compound  space group  case  theory  remark  result
fluorite uranium dioxide  -  H_{O}, site fraction 1/16  DFT (PBEsol)  doubtful  density of states within about 0.4 eV of the Fermi level 1.491 states/eV per atom; spin polarisation near the Fermi level 84.96 %
tetragonal Cu2Pd5Sb(100) surface  I4/mmm, no. 139  10.1 Å thick film  optPBE-vdW  -  density of states within about 0.2 eV of the Fermi level 0.461 states/eV per atom
γ-TiAl  P4/mmm  Cr substituting for Al, 1 in 16  DFT (PBEsol)  -  substitution energy 1.1 eV
Ta6RhPt5  Immm  (001) surface, 5.9 Å film  r2SCAN meta-GGA  -  surface energy 2.7 J/m2
Y2Pd6Sb3  P-62m  -  DFT (PBEsol)  -  formation energy -0.7 eV/atom
Al2SnTe  I-42d  neutral Al-on-Te antisite, 32-atom cell  HSE06 hybrid DFT  -  calculated widest gap near the Fermi level 0.644 eV; calculated gap between filled and empty levels 0.000 eV; net spin moment of the cell 1 μB; largest spin moment on one atom 0.056 μB
tetragonal Zn2Co3FeTi6  I4mm, no. 107  -  PET-OMat-S (machine-learned potential)  doubtful: the cell and its end members may not have kept one structure  energy of mixing from Ti3Fe2Zn and Ti3Co2Zn in the P4/mmm structure -0.208 meV/atom
orthorhombic CoCrP(001) surface  Pnma, no. 62  6.6 Å thick film  DFT (PBEsol)  -  work function 4.5 eV